Calculated properties

1H-NbS2 monolayer, free-standing, with one top-side S point vacancy and one Sc atom by rev-vdW-DF2 (remark: the same calculation in r2SCAN+rVV10 missed its lab check) => E_TS − E_free atom for penetration through the sheet -3.65 eV, energy relative to bulk Sc at the transition state for passing through 0.46 eV, E_TS for penetration vs. adatom on the pristine sheet 3.24 eV
1H-WSe2 monolayer, free-standing, with one top-side Se point vacancy and one Li atom by RPBE on r2SCAN+rVV10 geometries (remark: the same calculation in r2SCAN+rVV10 missed its lab check; the path crosses beside the opening) => E_TS − E_free atom for penetration through the sheet 1.86 eV, E_TS for penetration vs. adatom on the pristine sheet 2.55 eV
Rh single atom on free-standing 1L 1H-MoS2 with an opposite-face S divacancy at minimum separation, at 4% biaxial tensile strain by rev-vdW-DF2 on r2SCAN+rVV10 geometries (remark: the same calculation in r2SCAN+rVV10 missed its lab check; may not be converged) => E_TS − E_free atom for penetration through the sheet -4.98 eV, E_TS for penetration vs. adatom on the pristine sheet -1.42 eV
lone Ti atom on a free-standing 1H-MoS2 sheet, one layer thick, with Re substituting for one Mo by RPBE on r2SCAN+rVV10 geometries (remark: the same calculation in r2SCAN+rVV10 missed its lab check) => E_TS − E_free atom for penetration through the sheet -1.01 eV, E_TS for penetration vs. adatom on the pristine sheet 1.07 eV
single Bi atom on free-standing monolayer 1H-TaS2 with one S of the top layer substituted by O by r2SCAN+rVV10 on rev-vdW-DF2 geometries (remark: this method missed its lab check; noisy, as this method makes the sheet falsely magnetic) => E_TS − E_free atom for penetration through the sheet 3.51 eV, E_TS for penetration vs. adatom on the pristine sheet 5.14 eV
single Bi atom on freestanding graphene containing a V6 pore (one missing hexagon) by r2SCAN+rVV10 (remark: this method missed its lab check; the top is a crossing of two electronic states) => E_TS − E_free atom for penetration through the sheet -5.17 eV, energy relative to bulk Bi at the transition state for passing through -2.62 eV, E_TS for penetration vs. adatom on the pristine sheet -4.99 eV
one Fe atom on free-standing graphene with a single C vacancy by RPBE on r2SCAN+rVV10 geometries (remark: the same calculation in r2SCAN+rVV10 missed its lab check; an electronic state is unsure) => E_TS − E_free atom for penetration through the sheet -3.55 eV, E_TS for penetration vs. adatom on the pristine sheet -3.57 eV
single Mo atom on suspended single-layer GaSe with one V_Se in the top face by rev-vdW-DF2 on r2SCAN+rVV10 geometries (remark: the same calculation in r2SCAN+rVV10 missed its lab check; the top is a crossing of two electronic states) => E_TS − E_free atom for penetration through the sheet -1.41 eV, E_TS for penetration vs. adatom on the pristine sheet -0.55 eV
1H-MoSe2 monolayer, free-standing, with one top-side Se point vacancy and one Ta atom by r2SCAN+rVV10 (remark: this method missed its lab check; the path crosses beside the opening) => E_TS − E_free atom for penetration through the sheet -2.23 eV, energy relative to bulk Ta at the transition state for passing through 6.08 eV, E_TS for penetration vs. adatom on the pristine sheet 0.28 eV
individual Cu atom on a free-standing 1H-MoS2 membrane with a single-atom Mo vacancy by RPBE on r2SCAN+rVV10 geometries (remark: the same calculation in r2SCAN+rVV10 missed its lab check; the saddle is unconfirmed) => E_TS − E_free atom for penetration through the sheet -4.04 eV, E_TS for penetration vs. adatom on the pristine sheet -3.26 eV
single Ti atom on S-deficient freestanding monolayer 1T-PtS2, with a closest pair of S atoms removed from the top and bottom surfaces by HSE06+rVV10 on r2SCAN+rVV10 geometries (remark: the same calculation in r2SCAN+rVV10 missed its lab check; may not be converged; the empty opening is metastable) => E_TS − E_free atom for penetration through the sheet -5.55 eV
single Zn atom on suspended single-layer GaS with one V_S in the top face by r2SCAN+rVV10 (remark: this method missed its lab check; may not be converged) => E_TS − E_free atom for penetration through the sheet 1.17 eV, energy relative to bulk Zn at the transition state for passing through 2.86 eV, E_TS for penetration vs. adatom on the pristine sheet 1.29 eV
single Mn atom on S-deficient freestanding monolayer 1T-SnS2, with a closest pair of S atoms removed from the top and bottom surfaces by r2SCAN+rVV10 (remark: this method missed its lab check) => E_TS − E_free atom for penetration through the sheet -1.83 eV, energy relative to bulk Mn at the transition state for passing through 1.62 eV, E_TS for penetration vs. adatom on the pristine sheet 1.44 eV
one Li atom adsorbed on 2% biaxially tensile-strained free-standing pristine monolayer 1H-MoS2 by r2SCAN+rVV10 (remark: this method missed its lab check; the saddle is unconfirmed) => E_TS − E_free atom for penetration through the sheet 1.62 eV, energy relative to bulk Li at the transition state for passing through 3.24 eV
Nb adatom on free-standing h-BN monolayer containing a four-atom nanopore (one N and its three nearest neighbours) with one H attached to each of its 6 rim atoms by rev-vdW-DF2 on r2SCAN+rVV10 geometries (remark: the same calculation in r2SCAN+rVV10 missed its lab check) => E_TS − E_free atom for penetration through the sheet -0.35 eV, E_TS for penetration vs. adatom on the pristine sheet 0.68 eV
single chlorine atom on a perfect, unsupported hexagonal SiO2 double layer by rev-vdW-DF2 on r2SCAN+rVV10 geometries (remark: r2SCAN+rVV10 missed the one such barrier measured; partly strain, at r2SCAN+rVV10's lattice constant) => TS energy for crossing the sheet (free-atom reference) 0.36 eV, energy relative to ½ Cl2 (at the transition state for passing through) 1.77 eV
one Al atom on free-standing monolayer h-BN with a single B vacancy, at 2% biaxial tension by r2SCAN+rVV10 (remark: this method missed its lab check; the saddle is unconfirmed) => E_TS − E_free atom for penetration through the sheet -11.44 eV, energy relative to bulk Al at the transition state for passing through -7.71 eV, E_TS for penetration vs. adatom on the pristine sheet -11.11 eV
isolated Ni atom on suspended single-layer h-BN with a V_B defect whose 3 nearest-neighbour atoms are replaced by O by RPBE on r2SCAN+rVV10 geometries (remark: the same calculation in r2SCAN+rVV10 missed its lab check; an electronic state is unsure) => E_TS − E_free atom for penetration through the sheet 1.03 eV, E_TS for penetration vs. adatom on the pristine sheet 1.46 eV
one Zr atom on a free-standing 1H-NbS2 monolayer with a top-bottom S vacancy pair at the closest possible separation by r2SCAN+rVV10 on rev-vdW-DF2 geometries (remark: this method missed its lab check; noisy, as this method makes the sheet falsely magnetic) => E_TS − E_free atom for penetration through the sheet -5.19 eV, E_TS for penetration vs. adatom on the pristine sheet 2.09 eV
one Al atom on a substrate-free 1T-PtS2 single layer with an isolated S vacancy in the upper atomic plane of S by RPBE on r2SCAN+rVV10 geometries (remark: the same calculation in r2SCAN+rVV10 missed its lab check; may not be converged) => E_TS − E_free atom for penetration through the sheet -1.01 eV, E_TS for penetration vs. adatom on the pristine sheet 0.27 eV
one Nb atom on a free-standing 1H-NbS2 monolayer with a top-bottom S vacancy pair at the closest possible separation by r2SCAN+rVV10 on rev-vdW-DF2 geometries (remark: this method missed its lab check; noisy, as this method makes the sheet falsely magnetic) => E_TS − E_free atom for penetration through the sheet -4.79 eV, E_TS for penetration vs. adatom on the pristine sheet 1.57 eV
one Ir atom on free-standing graphene with a Stone-Wales defect by RPBE on r2SCAN+rVV10 geometries (remark: the same calculation in r2SCAN+rVV10 missed its lab check; the atom heals the defect; the highest hop lies on one face, not in the crossing) => E_TS − E_free atom for penetration through the sheet 0.19 eV, E_TS for penetration vs. adatom on the pristine sheet 0.84 eV
one H atom + free-standing SV graphene (one C vacancy) by r2SCAN+rVV10 (remark: r2SCAN+rVV10 missed the one such barrier measured) => TS energy for crossing the sheet (free-atom reference) -3.70 eV, energy relative to ½ H2 (at the transition state for passing through) -1.37 eV, energy relative to an adatom on the pristine sheet (at the transition state for passing through) -2.85 eV
one Au adatom on free-standing graphene with a H-saturated four-atom hole (one C and its three neighbours removed), one H per each of 6 edge atoms by RPBE on r2SCAN+rVV10 geometries (remark: the same calculation in r2SCAN+rVV10 missed its lab check; the highest hop lies on one face, not in the crossing) => E_TS − E_free atom for penetration through the sheet 0.64 eV, E_TS for penetration vs. adatom on the pristine sheet 0.43 eV
isolated Ni atom on a suspended pristine 1T-HfSe2 monolayer by r2SCAN+rVV10 (remark: this method missed its lab check; may not be converged) => E_TS − E_free atom for penetration through the sheet -2.21 eV, energy relative to bulk Ni at the transition state for passing through 2.64 eV
isolated Ga atom on a suspended pristine 1T-HfS2 monolayer by HSE06+rVV10 on r2SCAN+rVV10 geometries (remark: the same calculation in r2SCAN+rVV10 missed its lab check; may not be converged) => E_TS − E_free atom for penetration through the sheet 2.10 eV
single Mo atom on S-deficient freestanding monolayer 1T-ZrS2, with a closest pair of S atoms removed from the top and bottom surfaces by rev-vdW-DF2 on r2SCAN+rVV10 geometries (remark: the same calculation in r2SCAN+rVV10 missed its lab check; may not be converged; includes a lasting relaxation of the sheet; the empty opening is metastable) => E_TS − E_free atom for penetration through the sheet -3.42 eV, E_TS for penetration vs. adatom on the pristine sheet 1.20 eV
one Ru atom on free-standing pristine monolayer InSe by r2SCAN+rVV10 (remark: this method missed its lab check; may not be converged) => E_TS − E_free atom for penetration through the sheet -1.54 eV, energy relative to bulk Ru at the transition state for passing through 5.13 eV
single Fe adatom on freestanding 1H-MoS2 monolayer with a vertical O_S + O_S substitutional pair by HSE06+rVV10 on r2SCAN+rVV10 geometries (remark: the same calculation in r2SCAN+rVV10 missed its lab check) => E_TS − E_free atom for penetration through the sheet 1.81 eV, E_TS for penetration vs. adatom on the pristine sheet 2.85 eV
one Sr atom on free-standing monolayer 1T-SnS2 with one S vacancy in the upper face by r2SCAN+rVV10 (remark: this method missed its lab check; the highest hop lies on one face, not in the crossing) => E_TS − E_free atom for penetration through the sheet -3.31 eV, energy relative to bulk Sr at the transition state for passing through -1.33 eV, E_TS for penetration vs. adatom on the pristine sheet 0.68 eV
isolated K atom on suspended single-layer h-BN containing a hexavacancy (one hexagonal ring removed) by HSE06+rVV10 on r2SCAN+rVV10 geometries (remark: the same calculation in r2SCAN+rVV10 missed its lab check; the saddle is unconfirmed) => E_TS − E_free atom for penetration through the sheet -3.26 eV, E_TS for penetration vs. adatom on the pristine sheet -3.07 eV
one Cr atom on free-standing monolayer h-BN with a Stone-Wales defect by rev-vdW-DF2 on r2SCAN+rVV10 geometries (remark: the same calculation in r2SCAN+rVV10 missed its lab check; the atom heals the defect; the highest hop lies on one face, not in the crossing) => E_TS − E_free atom for penetration through the sheet -0.03 eV, E_TS for penetration vs. adatom on the pristine sheet 0.21 eV